r²SCAN+D3(BJ) run on Hf1 S4 Ti1 (P3̄m1), 1/1 superlattice finished: hole mass (harmonic mean over directions) = 0.660 m_e
r²SCAN run on SnPbSb2O4Cl2 (Amm2) finished: hole mass (harmonic mean over directions) = 1.201 m_e
r²SCAN run on Mg1 Mn1 O8 W2 (P1̄), 2/2 superlattice (remark: not the ground state; doubtful) finished: hole mass (harmonic mean over directions) = 3.697 m_e
r²SCAN run on Bi1 O4 Y1 (C2/c) finished: hole mass (harmonic mean over directions) = 3.306 m_e
PBEsol run on RbCsKCu3P2 (R-3m), 2 + 2 superlattice finished: hole mass (harmonic mean over directions) = 1.075 m_e, shear modulus (Hill average) = 9.63 GPa, Young's modulus (Hill average) = 25.74 GPa, elastic constant C11 = 40.43 GPa, elastic constant C12 = 13.96 GPa, elastic constant C13 = 20.37 GPa
BEEF-vdW run on O2 Sr1 (C2/c) finished: hole mass (harmonic mean over directions) = 1.802 m_e
r²SCAN run on FrCsPtH2 (P4/mmm), 2 + 2 superlattice (remark: doubtful) finished: hole mass (harmonic mean over directions) = 2.612 m_e
PBEsol run on Al2 Mg1 Se4 (P4̄2m) (remark: doubtful) finished: hole mass (harmonic mean over directions) = 0.845 m_e
AM05 run on Li1 Na1 Nb1 Se6 Ta1 (Amm2), 2/2 superlattice finished: hole mass (harmonic mean over directions) = 0.819 m_e
r²SCAN+D3(BJ) run on Ba2 Br1 Cl1 H2 O2 (P3m1), 1/1 superlattice (remark: doubtful) finished: hole mass (harmonic mean over directions) = 4.368 m_e
MS2 run on Cd4MgHgSe4Te2 (Pmm2), 1 + 1 superlattice finished: hole mass (harmonic mean over directions) = 0.259 m_e
PBEsol run on CaPb2Se3 (Immm) (remark: doubtful) finished: hole mass (harmonic mean over directions) = 0.236 m_e